* TlSrInCl6 (P-31c): r²SCAN+rVV10 heat of formation -1.86 eV/atom
* C10H13O11Pr (P-1): r²SCAN+rVV10 heat of formation -0.96 eV/atom